Calculated properties

CdMg3O4 (Cm), +1.8% shear strain between [010] and [001] by DFT-PBE -> mean distance to the nearest neighbour 2.016 Å, shortest distance from O to its first shell of neighbours 1.962 Å, longest distance from O to its first shell of neighbours 2.211 Å
hexagonal Cd2 S1 Se1 (P63mc, No. 186), at the lattice parameters of Hg2SSe by DFT-PBE -> mean distance to the nearest neighbour 2.630 Å, mean distance from the Cd site to its 4 nearest neighbours 2.659 Å
hexagonal Cs1 S3 Ta1 (P63mc, No. 186), +2% biaxial strain parallel to (0001), zero out-of-plane strain by DFT-r2SCAN -> mean distance to the nearest neighbour 2.609 Å, shortest distance from Cs to its first shell of neighbours 3.789 Å, longest distance from Cs to its first shell of neighbours 3.864 Å
trigonal Al2 In1 N3 (P3m1, No. 156), at the lattice parameters of GaAl2N3 by DFT-PBEsol -> mean distance to the nearest neighbour 1.853 Å, mean distance from the In site to its 4 nearest neighbours 2.030 Å
cubic C1 Ti1 (Fm-3m, No. 225), at the lattice parameters of VC by DFT-PBE -> mean distance to the nearest neighbour 2.081 Å, mean distance from the Ti site to its 6 nearest neighbours 2.081 Å
Bi2Te3-type In2Te3 (R-3m), on the lattice of Sb2Te3 by PBE+D3(BJ) -> mean distance to the nearest neighbour 2.961 Å, mean distance from the In site to its 6 nearest neighbours 3.037 Å
rhombohedral Ba2BiTaO6, +2% biaxial strain parallel to (0001), zero out-of-plane strain by DFT-PBEsol -> mean distance to the nearest neighbour 2.202 Å, shortest distance from Ba to its first shell of neighbours 2.779 Å, longest distance from Ba to its first shell of neighbours 3.139 Å
Zn5Hg2SeTe6 (Imm2), on the lattice of Cd5Hg2SeTe6 by DFT-r2SCAN -> mean distance to the nearest neighbour 2.754 Å, mean distance from the Zn site to its 4 nearest neighbours 2.766 Å